{"compound": "BaLa2O2", "space_group": "I4/mmm", "system": "no spin", "method": "r2SCAN meta-GGA", "mass per unit volume [g/cm^3]": 4.26, "atomisation energy per atom [eV/atom]": 5.53, "D(EF) [per eV per atom]": 0.82}
{"compound": "AlPt2Y6", "space_group": "Immm", "method": "r2SCAN meta-GGA", "K0 [GPa]": 66}
{"compound": "Bi5NaNb4O18", "space_group": "Cm", "method": "HSE06 hybrid DFT", "calculated VBM–CBM gap [eV]": 4.0, "experiment": "Na0.5Bi2.5Nb2O9 (alloy, Aurivillius, Cmc21): optical gap 3.46 eV (ceramic, 298 K, Tauc-Lorentz gap, spectroscopic ellipsometry)"}
{"compound": "(010) Cu2GeTe3 surface", "space_group": "Imm2", "method": "r2SCAN meta-GGA", "vacuum work function [eV]": 4.7}
{"compound": "AgZn2AlSe4", "space_group": "I-4", "method": "r2SCAN meta-GGA", "high-frequency dielectric constant ε∞ (r2SCAN)": 6.35}
{"compound": "α-GeTe", "space_group": "R3m", "method": "the study of doping limits (r²SCAN, against HSE06's band edges)", "n-type Fermi-level pinning position below the conduction band edge [eV]": 0.69, "EF − EV at the p-type doping limit [eV]": -0.41}
{"compound": "zircon-type AsO4Y", "method": "HSE06 hybrid DFT", "enthalpy of formation [eV/atom]": -2.5}
{"compound": "AlAuNi2", "space_group": "P4/mmm", "method": "r2SCAN meta-GGA", "magnetic moment [Bohr magnetons per atom]": 0.0}